Simulation summary

Formula & Symmetry & Case & Functional & Remark & Result \\
\hline
NiZnGeO$_{4}$ & P4$_{1}$22 & - & r2SCAN+U & - & calculated E$_{g}$ (direct) 2.64 eV; calculated electronic band gap E$_{g}$ with SOC included 2.58 eV \\
Pb4ZnTiNb2O12 & Pm & - & DFT-r2SCAN & - & formation energy per atom -2.22 eV atom⁻¹ \\
trirutile iron(III) tellurate & - & neutral point defect V$_\text{Te}$ & r2SCAN+U & - & change in net magnetic moment per vacancy 2 Bohr magnetons \\
VAl2 & I41/amd & - & DFT-r2SCAN & - & elastic shear modulus 90 GPa; Young's modulus of elasticity 220 GPa \\
Y5Sn3 & P63/mcm & (0001) surface & DFT-r2SCAN & - & surface energy σ 1.04 J/m2 \\
α-NaFeO2-type HfSrN$_{2}$ & R-3m & - & DFT-HSE06 & - & calculated E$_{g}$ (direct) 1.85 eV; calculated electronic band gap E$_{g}$ with SOC included 1.13 eV \\
ScTi & Pbcm & - & DFT-r2SCAN & - & bulk modulus 67 GPa \\
TiCa$_{7}$N$_{6}$ & Ibam & - & DFT-HSE06 & - & calculated E$_{g}$ (direct) 2.50 eV \\
MoNb$_{5}$ & P4/mmm & - & DFT-r2SCAN & - & cell volume per atom 17.5 Å³/atom \\
ordered Mg$_{0.75}$Zn$_{0.25}$S & Pmn2$_{1}$ & - & DD-RSH-CAM with spin-orbit coupling & - & calculated energy band gap 5.25 eV \\
PbSrGeO$_{4}$ & P2$_{1}$2$_{1}$2$_{1}$ & - & a fit to the RPA's screening (on r2SCAN's bands) & - & reciprocal screening length 1.33 Å⁻¹ \\
Nb4SiC3 & P63/mmc & - & DFT-r2SCAN & - & surface energy of the most stable facet and termination 1.99 J/m2; work function of the most stable termination of the lowest-energy surface 3.79 eV \\
SiAs$_{4}$Se$_{8}$(100) slab & F-43m & - & DFT-r2SCAN & on (100), next to Se & E$_{ads}$(dissociated H$_{2}$, adjacent fragments, r2SCAN) 1.58 eV \\
TiHf$_{2}$N(010) slab & Immm & - & DFT-r2SCAN & - & surface energy σ 2.02 J/m2 \\
Cs2ThTe3 & C2/m & - & DFT-HSE06 & - & calculated E$_{g}$ (direct) 2.79 eV \\
cerium tetraboride(111) slab & P4/mbm & - & DFT-r2SCAN & - & surface energy σ 2.13 J/m2 \\
TlBi & P21/m & - & RPBE & on (001) & double-layer capacitance (RPBE) 15.0 μF/cm²; PZC (RPBE) -1.19 V \\
ZrCuNaSe$_{3}$ & Pnma & - & DFT-r2SCAN & - & density 5.10 g/cc; decomposition energy ΔE$_{d}$ (compound minus competing phases) -25 meV/atom; energy of cohesion 4.29 eV atom⁻¹ \\
NiAs-type ScTe & P63/mmc & - & r2SCAN+rVV10 & - & elongation of the crystal's equilibrium form 1.15; flatness of the equilibrium crystal shape 1; Wulff area fraction of the main facet family 45 %; ⟨γ⟩_Wulff 0.861 J/m2; energy of formation of a 5 nm nanocrystal -1.188 eV atom⁻¹; Wulff shape sphericity Ψ 0.94 \\
AlCo$_{4}$ & I4/m & - & DFT-r2SCAN & - & formation energy per atom -0.12 eV atom⁻¹ \\
BaPd2S4 & P21/m & (201) surface & DFT-r2SCAN & - & surface energy σ 0.56 J/m2 \\
NiBaAs$_{2}$ & Cmcm & - & DFT-r2SCAN & - & formation energy per atom -0.81 eV atom⁻¹ \\
Ga2AsSe & P4/mmm & (210) surface & DFT-PBEsol & - & surface energy σ 0.45 J/m2 \\
HfIn$_{2}$S$_{3}$ & P2$_{1}$/m & - & DFT-r2SCAN & - & CBM effective mass 0.36 m0 \\
gallium monobromide & Cmcm & - & G0W0@r2SCAN & - & bandgap calculated with G0W0 2.55 eV \\
vanadium hemicarbide(01-13) slab & P-3m1 & - & DFT-PBEsol & - & surface energy σ 3.11 J/m2 \\
Sc3InO2 & Pmmn & - & DFT-r2SCAN & - & surface energy of the most stable facet and termination 1.06 J/m2; work function of the most stable termination of the lowest-energy surface 4.01 eV \\
wurtzite indium(III) nitride & - & point defect N$_\text{i}$ & DFT-r2SCAN & - & N binding energy (one added atom) -3.23 eV; volume change on inserting one N atom 18.2 Å3; M$_{tot}$(host cell + one N atom) − M$_{tot}$(host cell) 2.02 Bohr magnetons \\
GeSiTe$_{3}$ & P-31m & - & r2SCAN+D4 & - & density 5.49 g/cc; decomposition energy ΔE$_{d}$ (compound minus competing phases) 15 meV/atom; DOS at the Fermi level 0.47 per eV per atom \\
Os$_{2}$KO$_{6}$ & P-1 & - & r2SCAN+rVV10 & - & density 7.85 g/cc; decomposition energy ΔE$_{d}$ (compound minus competing phases) -36 meV/atom; energy of cohesion 5.28 eV atom⁻¹; DOS at the Fermi level 0.27 per eV per atom \\
SrBi2Te4 & R-3m & - & HSE06+D3 & - & cell volume per atom 33.3 Å³/atom \\
Ti$_{3}$InN$_{2}$ & P6$_{3}$/mmc & - & DFT-r2SCAN & - & density 6.26 g/cc; decomposition energy ΔE$_{d}$ (compound minus competing phases) 19 meV/atom; energy of cohesion 5.78 eV atom⁻¹; DOS at the Fermi level 0.54 per eV per atom \\